formula; symmetry; system; theory; result
Mg2ZnO3; P-3m1; +3% biaxial strain in the (0001) plane, other dimensions held; GW (G0W0@PBEsol); computed E_g 4.68 eV
tetragonal Mn2Al2PbSi; P4mm, no. 99; -; MS2; total magnetic moment per atom 0.56 μB per atom